The point defect O_F (site 2 of 5) in BaAgF5 (P-1) (site fraction 1/20) was studied in r2SCAN+D3(BJ)-ATM, where its cell spin magnetic moment equals 1 Bohr magnetons and its largest atomic spin magnetic moment equals 0.869 Bohr magnetons.